First-principles data

At the HSE06 level, Cs1 Se8 Ti5 in C2/m, #12 shows a calculated least direct gap of 0.81 eV. According to HSE06, Li8 N1 Na1 Se3 in Pm3̄m, #221 has a calculated least direct gap of 3.18 eV and a calculated band gap with spin-orbit coupling of 3.13 eV.